Simulation summary

DFT (PBEsol) gives the band of the symmetric Ru-C stretch of CH bonded to two C and Ru (mixed with the bend of OH bonded to Hf and Ru; one mode per cell) at the reacting site after the step O-H* + Ru(EtCp)(dmpd) → O-Ru(EtCp)* + Hdmpd (dmpd = 2,4-dimethylpentadienyl) on hydroxylated (-111) surface of monoclinic HfO2 with 2.3 terminal OH/nm² and 2.3 bridging OH/nm² (lateral cell size 1.3 nm²) (remark: not checked against measurements; the product may have lower forms) an infrared intensity (per cell, field normal to the surface) of 6.4 km/mol.
r²SCAN with semicore states predicts that an O atom (bonded to 1 In, 2 Ga and 1 Zn at 1.90 to 2.19 Å) in amorphous InGaZnO_x (In/Ga/Zn molar ratio 1/2/1) (pristine, quenched model 8) (remark: such values missed their lab check; a learned potential made the glass) has a quadrupole coupling C_Q of ¹⁷O of -1.16 MHz.
rev-vdW-DF2 gives AlI* on Al-terminated NiAl(100) a zero-point energy change on adsorption of 0.04 eV, a net Bader charge on the adsorbate of -0.11 e, a work function change on adsorption (one adsorbate per 1.0 nm²) of 0.84 eV and a highest harmonic wavenumber of the adsorbate of 393 cm-1.
r²SCAN-D4//ωB97X-D3(BJ) gives the gas-phase oxidative addition Ir(Me-amd)(CO) + CH3CH2I → Ir(Me-amd)(C2H5)I(CO) (Me-amd: N,N'-dimethylacetamidinate) (remark: the same calculation in ωB97M-V missed its lab check on transition metals' reaction enthalpies) a reaction enthalpy at 298 K of -254.3 kJ/mol.
PBEsol at r²SCAN's lattice predicts that a pair made of aluminum-site yttrium and aluminum-site carbon (Y_Al–C_Al) in alpha-alumina (charge state +2, C1 symmetry) has a mean distance from C to 3 O neighbours (for the defect's C) of 1.299 Å.
HSE06-D3(BJ)//r²SCAN+rVV10 gives the reaction In(CH3)3(g) → In(CH3)2* + CH3* (dissociative adsorption; In(CH3)2 goes to the N rest atom and CH3 to the In adatom) at an adatom and the nearest rest atom (bare In and bare N) on clean (2×2)-reconstructed InN(000-1) with indium adatoms (1.30 nm² slab cell) (remark: not checked against measurements) an adsorption energy before reaction (negative if bound) of -2.80 eV and a reaction energy (from the separated reactants to the product) of -3.69 eV.
r²SCAN+rVV10 predicts that Pt(MeCp)Me3 adsorbed on bare Rh(111) (coverage 1.01 per nm², intact) (remark: partly dissociated, with a bond stretched by over 18%) has a largest change in C-H bond length on adsorption of 0.091 Å.
DFT (r2SCAN) predicts that an O atom (bonded to 4 Zn; 3.86 Å from the defect) at an O vacancy holding two H (charge +2; as one H on metal and a hydroxyl; the missing O was bonded to 3 In and 1 Zn; nearest metals Zn at 1.7 Å, In at 2.0 Å, In at 2.6 Å, In at 3.0 Å and In at 3.6 Å) in amorphous In-Zn mixed oxide with a molar In-to-Zn ratio of 1:3 (remark: not checked against measurements; a learned potential made the glass; without the cell's charged background, about 0.2 eV higher per unit of positive charge; with the core hole its sign may differ) has an initial-state O 1s binding-energy shift (relative to its element's mean in the defect-free film) of 0.07 eV and an initial-state O 1s binding-energy shift (relative to the same atom without the defect) of -0.04 eV.